Ge2HfTiO6 (space group Pmm2) was studied in SevenNet-0 (machine-learned potential) (remark: without LO-TO splitting), where its highest optical phonon frequency at Γ equals 878 cm^-1.
ReMoS₂Se₂ (space group P3m1) was studied in LDA (remark: without LO-TO splitting), where its highest optical phonon frequency at Γ equals 442 cm^-1.
6H-CdI₂ (space group P3̄m1) (biaxially strained by +3% in the (0001) plane) was studied in PET-OMAD-S+D3(BJ) (machine-learned potential) (remark: without LO-TO splitting), where its highest optical phonon frequency at Γ equals 141 cm^-1.
Within GGA-PBEsol, rock salt MgSe (space group Fm3̄m) (remark: without LO-TO splitting) is found to have a highest optical phonon frequency at Γ of 191 cm^-1.
Within GGA-PBEsol, ordered Cd₀.₅Zn₀.₅S (space group P3m1) (biaxially strained by -0.5% in the (0001) plane) (remark: without LO-TO splitting) is found to have a highest optical phonon frequency at Γ of 337 cm^-1.
Within PET-OMAD-S (machine-learned potential), an isolated sheet of PtSe₂ (remark: without LO-TO splitting) is found to have a highest optical phonon frequency at Γ of 237 cm^-1.
ordered ZnS₀.₅Se₀.₅ (space group P3m1) (+1% uniaxial strain parallel to [112̄0]) was studied in GGA-PBE (remark: without LO-TO splitting), where its highest optical phonon frequency at Γ equals 284 cm^-1.
HfZr4N5 (space group C2/m) was studied in SevenNet-l3i5 (machine-learned potential) (remark: without LO-TO splitting), where its highest optical phonon frequency at Γ equals 485 cm^-1.
HfIn3N4 (space group Pm-3m) (on the lattice of HfSc3N4) was studied in MACE-MPA-0 (machine-learned potential) (remark: without LO-TO splitting), where its highest optical phonon frequency at Γ equals 523 cm^-1.
TaOSe (space group Cmmm) was studied in SevenNet-0 (machine-learned potential) (remark: without LO-TO splitting), where its highest optical phonon frequency at Γ equals 508 cm^-1.
PbSiC₂ (space group P6₃mc) was studied in PBE+D3 (remark: without LO-TO splitting), where its highest optical phonon frequency at Γ equals 878 cm^-1.
Within GGA-PBEsol, hcp Y (space group P6₃/mmc) (biaxially strained by +2.4% in the (0001) plane) (remark: without LO-TO splitting) is found to have a highest optical phonon frequency at Γ of 162 cm^-1.